Computed values

Crystal; System; Method; Remark; Normal component of the HfCl4 kinetic energy after 44.04 fs [eV]; Normal component of the HfCl4 kinetic energy after 104.04 fs [eV]; Normal component of the HfCl4 kinetic energy after 170.04 fs [eV]; Normal component of the HfCl4 kinetic energy after 254.04 fs [eV]; Normal component of the HfCl4 kinetic energy after 353.03 fs [eV]; Normal component of the HfCl4 kinetic energy after 458.03 fs [eV]
initially bare amorphous HfO2, with O replaced by 2 Cl at 5.0 per nm²; recoil ejection of HfCl4 from the surface, kick along the outward normal to the group HfCl4 as a whole with ligands that it shared with its neighbours, which has 1 Hf-O, 1 Hf-Cl and 1 Cl-Hf bonds to the surface and whose Hf lies 1.94 Å below the highest atom, 1.19 nm² cell at 0 K, one trajectory after a recoil of 2.581 eV; r2SCAN molecular dynamics; "may be off, as the trajectory didn't conserve energy well; a learned potential made the glass"; 1.68; 0.98; 0.76; 0.47; 0.40; 0.35